Computed values

Calculations on an isolated pair of neutral Y and Ru atoms (lowest electronic state found, relative to the separate atoms) with scalar-relativistic LDA (remark: not checked against measurements) yield a potential energy of interaction with the atoms 0.7 Å apart of 832.5 eV, a potential energy of interaction with the atoms 0.8 Å apart of 503.8 eV, a potential energy of interaction with the atoms 0.9 Å apart of 300.2 eV, a potential energy of interaction with the atoms 1 Å apart of 177.8 eV, a potential energy of interaction with the atoms 1.1 Å apart of 105.1 eV and a potential energy of interaction with the atoms 1.2 Å apart of 61.18 eV. With scalar-relativistic ωB97M-V, we obtain for an isolated Be⁰–Hf⁰ atom pair (most stable electronic state found, E = 0 for the dissociated atoms) (remark: not checked against measurements; lacks spin-orbit coupling, which matters here) a potential energy of interaction with the atoms 1.3 Å apart of 10.13 eV, a potential energy of interaction with the atoms 1.4 Å apart of 7.058 eV, a potential energy of interaction with the atoms 1.5 Å apart of 5.073 eV, a potential energy of interaction with the atoms 1.6 Å apart of 3.727 eV, a potential energy of interaction with the atoms 1.8 Å apart of 1.881 eV and a potential energy of interaction with the atoms 2 Å apart of 0.482 eV. With scalar-relativistic MP2, we obtain for an isolated pair of neutral V and Ru atoms (lowest electronic state found, relative to the separate atoms) (remark: not checked against measurements; far from CCSD(T), as second order isn't enough) a potential energy of interaction with the atoms 1.2 Å apart of 25.57 eV and a potential energy of interaction with the atoms 1.3 Å apart of 9.635 eV. Calculations on an isolated Si⁰–Hf⁰ atom pair (most stable electronic state found, E = 0 for the dissociated atoms) with scalar-relativistic MP2 (remark: not checked against measurements) yield a potential energy of interaction with the atoms 0.25 Å apart of 9487.3 eV, a potential energy of interaction with the atoms 0.3 Å apart of 6011.9 eV, a potential energy of interaction with the atoms 0.5 Å apart of 1439.1 eV, a potential energy of interaction with the atoms 0.6 Å apart of 782.7 eV, a potential energy of interaction with the atoms 0.7 Å apart of 458.5 eV and a potential energy of interaction with the atoms 0.8 Å apart of 287.0 eV. Calculations on an isolated pair of neutral P and Ti atoms (lowest electronic state found, relative to the separate atoms) with scalar-relativistic r2SCAN (remark: not checked against measurements) yield a potential energy of interaction with the atoms 0.45 Å apart of 981.8 eV, a potential energy of interaction with the atoms 0.5 Å apart of 734.3 eV, a potential energy of interaction with the atoms 0.6 Å apart of 441.5 eV and a potential energy of interaction with the atoms 0.7 Å apart of 284.5 eV. Calculations on an isolated F⁰–Sc⁰ atom pair (most stable electronic state found, E = 0 for the dissociated atoms) with scalar-relativistic MP2 (remark: not checked against measurements) yield a potential energy of interaction with the atoms 0.4 Å apart of 864.5 eV, a potential energy of interaction with the atoms 0.45 Å apart of 641.8 eV, a potential energy of interaction with the atoms 0.5 Å apart of 472.4 eV, a potential energy of interaction with the atoms 0.6 Å apart of 253.5 eV, a potential energy of interaction with the atoms 0.7 Å apart of 139.9 eV and a potential energy of interaction with the atoms 0.8 Å apart of 80.45 eV. With scalar-relativistic CCSD(T), we obtain for an isolated Mg⁰–Ti⁰ atom pair (most stable electronic state found, E = 0 for the dissociated atoms) (remark: not checked against measurements) a potential energy of interaction with the atoms 1.6 Å apart of 7.873 eV, a potential energy of interaction with the atoms 1.8 Å apart of 4.783 eV, a potential energy of interaction with the atoms 2 Å apart of 2.680 eV, a potential energy of interaction with the atoms 2.2 Å apart of 1.510 eV, a potential energy of interaction with the atoms 2.4 Å apart of 0.870 eV and a potential energy of interaction with the atoms 2.6 Å apart of 0.541 eV. With scalar-relativistic r2SCAN, we obtain for an isolated Mn⁰–Zr⁰ atom pair (most stable electronic state found, E = 0 for the dissociated atoms) (remark: not checked against measurements) a potential energy of interaction with the atoms 0.25 Å apart of 10241.9 eV, a potential energy of interaction with the atoms 0.3 Å apart of 6782.1 eV, a potential energy of interaction with the atoms 0.35 Å apart of 4504.2 eV, a potential energy of interaction with the atoms 0.4 Å apart of 3121.9 eV, a potential energy of interaction with the atoms 0.45 Å apart of 2241.9 eV and a potential energy of interaction with the atoms 0.5 Å apart of 1641.2 eV. With scalar-relativistic ωB97M-V, we obtain for an isolated Kr⁰–Pt⁰ atom pair (most stable electronic state found, E = 0 for the dissociated atoms) (remark: not checked against measurements) a potential energy of interaction with the atoms 0.35 Å apart of 9567.4 eV, a potential energy of interaction with the atoms 0.4 Å apart of 6591.1 eV, a potential energy of interaction with the atoms 0.45 Å apart of 4646.4 eV, a potential energy of interaction with the atoms 0.5 Å apart of 3302.2 eV, a potential energy of interaction with the atoms 0.6 Å apart of 1749.7 eV and a potential energy of interaction with the atoms 0.7 Å apart of 1005.9 eV. Calculations on an isolated pair of neutral Na and Hg atoms (lowest electronic state found, relative to the separate atoms) with scalar-relativistic r2SCAN (remark: not checked against measurements) yield a potential energy of interaction with the atoms 1.2 Å apart of 49.74 eV, a potential energy of interaction with the atoms 1.3 Å apart of 33.14 eV, a potential energy of interaction with the atoms 1.4 Å apart of 22.37 eV, a potential energy of interaction with the atoms 1.5 Å apart of 15.30 eV, a potential energy of interaction with the atoms 1.6 Å apart of 10.59 eV and a potential energy of interaction with the atoms 1.8 Å apart of 5.182 eV. Calculations on an isolated Cr⁰–Ba⁰ atom pair (most stable electronic state found, E = 0 for the dissociated atoms) with scalar-relativistic ωB97M-V (remark: not checked against measurements) yield a potential energy of interaction with the atoms 2.2 Å apart of 1.485 eV, a potential energy of interaction with the atoms 2.4 Å apart of 0.831 eV, a potential energy of interaction with the atoms 2.6 Å apart of 0.171 eV and a potential energy of interaction with the atoms 2.8 Å apart of -0.258 eV. Calculations on an isolated Sc⁰–Nb⁰ atom pair (most stable electronic state found, E = 0 for the dissociated atoms) with scalar-relativistic CCSD(T) (remark: not checked against measurements; less sure, as one determinant describes the pair poorly) yield a potential energy of interaction with the atoms 2 Å apart of -1.314 eV. With scalar-relativistic Hartree-Fock, we obtain for an isolated V⁰–Se⁰ atom pair (most stable electronic state found, E = 0 for the dissociated atoms) (remark: not checked against measurements) a potential energy of interaction with the atoms 0.25 Å apart of 8365.7 eV, a potential energy of interaction with the atoms 0.3 Å apart of 5454.7 eV, a potential energy of interaction with the atoms 0.35 Å apart of 3772.5 eV, a potential energy of interaction with the atoms 0.4 Å apart of 2618.1 eV, a potential energy of interaction with the atoms 0.45 Å apart of 1821.6 eV and a potential energy of interaction with the atoms 0.5 Å apart of 1305.6 eV. Calculations on an isolated H⁰–Ca⁰ atom pair (most stable electronic state found, E = 0 for the dissociated atoms) with scalar-relativistic MP2 (remark: not checked against measurements) yield a potential energy of interaction with the atoms 0.25 Å apart of 352.2 eV, a potential energy of interaction with the atoms 0.3 Å apart of 248.6 eV, a potential energy of interaction with the atoms 0.35 Å apart of 179.2 eV, a potential energy of interaction with the atoms 0.4 Å apart of 131.0 eV, a potential energy of interaction with the atoms 0.45 Å apart of 97.04 eV and a potential energy of interaction with the atoms 0.5 Å apart of 72.92 eV. Calculations on an isolated Na⁰–Rb⁰ atom pair (most stable electronic state found, E = 0 for the dissociated atoms) with scalar-relativistic LDA (remark: not checked against measurements) yield a potential energy of interaction with the atoms 1.1 Å apart of 54.83 eV, a potential energy of interaction with the atoms 1.2 Å apart of 38.69 eV, a potential energy of interaction with the atoms 1.3 Å apart of 27.21 eV, a potential energy of interaction with the atoms 1.4 Å apart of 19.01 eV, a potential energy of interaction with the atoms 1.5 Å apart of 13.21 eV and a potential energy of interaction with the atoms 1.6 Å apart of 9.156 eV. With scalar-relativistic LDA, we obtain for an isolated pair of neutral Co and Hg atoms (lowest electronic state found, relative to the separate atoms) (remark: not checked against measurements) a potential energy of interaction with the atoms 2.4 Å apart of -0.828 eV. With scalar-relativistic ωB97M-V, we obtain for a free pair of neutral yttrium atoms (most stable electronic state found, E = 0 for the dissociated atoms) (remark: not checked against measurements) a potential energy of interaction with the atoms 2.2 Å apart of 0.704 eV, a potential energy of interaction with the atoms 2.4 Å apart of 0.093 eV and a potential energy of interaction with the atoms 2.6 Å apart of -0.378 eV. Calculations on an isolated Ti⁰–Mo⁰ atom pair (most stable electronic state found, E = 0 for the dissociated atoms) with scalar-relativistic CCSD(T) (remark: not checked against measurements) yield a potential energy of interaction with the atoms 1.4 Å apart of 9.199 eV, a potential energy of interaction with the atoms 1.5 Å apart of 3.591 eV, a potential energy of interaction with the atoms 1.6 Å apart of 0.666 eV, a potential energy of interaction with the atoms 1.8 Å apart of -1.617 eV and a potential energy of interaction with the atoms 2 Å apart of -2.068 eV. With scalar-relativistic r2SCAN, we obtain for an isolated pair of neutral P and Ba atoms (lowest electronic state found, relative to the separate atoms) (remark: not checked against measurements) a potential energy of interaction with the atoms 0.25 Å apart of 8702.7 eV, a potential energy of interaction with the atoms 0.3 Å apart of 5787.2 eV, a potential energy of interaction with the atoms 0.35 Å apart of 3919.2 eV, a potential energy of interaction with the atoms 0.4 Å apart of 2741.8 eV, a potential energy of interaction with the atoms 0.45 Å apart of 1989.2 eV and a potential energy of interaction with the atoms 0.5 Å apart of 1490.2 eV. With scalar-relativistic Hartree-Fock, we obtain for an isolated pair of neutral B and Mg atoms (lowest electronic state found, relative to the separate atoms) (remark: not checked against measurements) a potential energy of interaction with the atoms 0.7 Å apart of 70.65 eV, a potential energy of interaction with the atoms 0.8 Å apart of 46.48 eV, a potential energy of interaction with the atoms 0.9 Å apart of 32.36 eV, a potential energy of interaction with the atoms 1 Å apart of 23.45 eV, a potential energy of interaction with the atoms 1.1 Å apart of 17.28 eV and a potential energy of interaction with the atoms 1.2 Å apart of 12.68 eV. Calculations on an isolated Ne⁰–Ga⁰ atom pair (most stable electronic state found, E = 0 for the dissociated atoms) with scalar-relativistic r2SCAN (remark: not checked against measurements) yield a potential energy of interaction with the atoms 2.8 Å apart of 0.027 eV. Calculations on an isolated P⁰–Rh⁰ atom pair (most stable electronic state found, E = 0 for the dissociated atoms) with scalar-relativistic LDA (remark: not checked against measurements) yield a potential energy of interaction with the atoms 0.5 Å apart of 1239.1 eV, a potential energy of interaction with the atoms 0.6 Å apart of 706.3 eV, a potential energy of interaction with the atoms 0.7 Å apart of 427.6 eV, a potential energy of interaction with the atoms 0.8 Å apart of 264.3 eV, a potential energy of interaction with the atoms 0.9 Å apart of 159.8 eV and a potential energy of interaction with the atoms 1 Å apart of 94.76 eV. With scalar-relativistic PBE0, we obtain for an isolated pair of neutral Sr and In atoms (lowest electronic state found, relative to the separate atoms) (remark: not checked against measurements) a potential energy of interaction with the atoms 1.3 Å apart of 68.63 eV, a potential energy of interaction with the atoms 1.4 Å apart of 47.92 eV, a potential energy of interaction with the atoms 1.5 Å apart of 33.78 eV, a potential energy of interaction with the atoms 1.6 Å apart of 24.00 eV, a potential energy of interaction with the atoms 1.8 Å apart of 12.29 eV and a potential energy of interaction with the atoms 2 Å apart of 6.301 eV. Calculations on an isolated pair of neutral Tc and Ag atoms (lowest electronic state found, relative to the separate atoms) with scalar-relativistic PBE0 (remark: not checked against measurements) yield a potential energy of interaction with the atoms 2.4 Å apart of -1.128 eV. Calculations on an isolated Rb⁰–I⁰ atom pair (most stable electronic state found, E = 0 for the dissociated atoms) with scalar-relativistic MP2 (remark: not checked against measurements) yield a potential energy of interaction with the atoms 1.5 Å apart of 43.59 eV, a potential energy of interaction with the atoms 1.6 Å apart of 31.35 eV, a potential energy of interaction with the atoms 1.8 Å apart of 16.14 eV, a potential energy of interaction with the atoms 2 Å apart of 7.279 eV, a potential energy of interaction with the atoms 2.2 Å apart of 2.099 eV and a potential energy of interaction with the atoms 2.4 Å apart of -0.821 eV. With scalar-relativistic LDA, we obtain for an isolated Ar⁰–Pd⁰ atom pair (most stable electronic state found, E = 0 for the dissociated atoms) (remark: not checked against measurements) a potential energy of interaction with the atoms 1.2 Å apart of 44.72 eV, a potential energy of interaction with the atoms 1.3 Å apart of 28.52 eV, a potential energy of interaction with the atoms 1.4 Å apart of 17.90 eV, a potential energy of interaction with the atoms 1.5 Å apart of 10.92 eV, a potential energy of interaction with the atoms 1.6 Å apart of 6.377 eV and a potential energy of interaction with the atoms 1.8 Å apart of 1.686 eV. Calculations on an isolated Be⁰–Ga⁰ atom pair (most stable electronic state found, E = 0 for the dissociated atoms) with scalar-relativistic MP2 (remark: not checked against measurements) yield a potential energy of interaction with the atoms 1.4 Å apart of 5.658 eV, a potential energy of interaction with the atoms 1.5 Å apart of 3.716 eV, a potential energy of interaction with the atoms 1.6 Å apart of 2.388 eV, a potential energy of interaction with the atoms 1.8 Å apart of 0.976 eV, a potential energy of interaction with the atoms 2 Å apart of 0.264 eV and a potential energy of interaction with the atoms 2.2 Å apart of -0.111 eV. Calculations on an isolated Al⁰–S⁰ atom pair (most stable electronic state found, E = 0 for the dissociated atoms) with scalar-relativistic PBE0 (remark: not checked against measurements) yield a potential energy of interaction with the atoms 0.4 Å apart of 1018.1 eV, a potential energy of interaction with the atoms 0.45 Å apart of 769.9 eV, a potential energy of interaction with the atoms 0.5 Å apart of 567.2 eV, a potential energy of interaction with the atoms 0.6 Å apart of 320.4 eV, a potential energy of interaction with the atoms 0.7 Å apart of 193.1 eV and a potential energy of interaction with the atoms 0.8 Å apart of 123.2 eV. With scalar-relativistic MP2, we obtain for an isolated Co⁰–Mo⁰ atom pair (most stable electronic state found, E = 0 for the dissociated atoms) (remark: not checked against measurements; less sure, as one determinant describes the pair poorly) a potential energy of interaction with the atoms 1.8 Å apart of 0.612 eV and a potential energy of interaction with the atoms 2 Å apart of -1.017 eV. Calculations on an isolated Mg⁰–S⁰ atom pair (most stable electronic state found, E = 0 for the dissociated atoms) with scalar-relativistic LDA (remark: not checked against measurements) yield a potential energy of interaction with the atoms 0.9 Å apart of 70.85 eV, a potential energy of interaction with the atoms 1 Å apart of 47.64 eV, a potential energy of interaction with the atoms 1.1 Å apart of 32.63 eV, a potential energy of interaction with the atoms 1.2 Å apart of 22.17 eV, a potential energy of interaction with the atoms 1.3 Å apart of 14.46 eV and a potential energy of interaction with the atoms 1.4 Å apart of 8.712 eV. With scalar-relativistic MP2, we obtain for an isolated Zn⁰–Y⁰ atom pair (most stable electronic state found, E = 0 for the dissociated atoms) (remark: not checked against measurements) a potential energy of interaction with the atoms 0.4 Å apart of 3557.4 eV, a potential energy of interaction with the atoms 0.45 Å apart of 2535.0 eV, a potential energy of interaction with the atoms 0.5 Å apart of 1854.6 eV, a potential energy of interaction with the atoms 0.6 Å apart of 1043.5 eV, a potential energy of interaction with the atoms 0.7 Å apart of 569.7 eV and a potential energy of interaction with the atoms 0.8 Å apart of 329.0 eV. With scalar-relativistic CCSD(T), we obtain for an isolated pair of neutral Ti and Ni atoms (lowest electronic state found, relative to the separate atoms) (remark: not checked against measurements) a potential energy of interaction with the atoms 1.2 Å apart of 19.91 eV, a potential energy of interaction with the atoms 1.3 Å apart of 10.51 eV, a potential energy of interaction with the atoms 1.4 Å apart of 5.045 eV, a potential energy of interaction with the atoms 1.5 Å apart of 2.230 eV and a potential energy of interaction with the atoms 1.6 Å apart of 0.135 eV.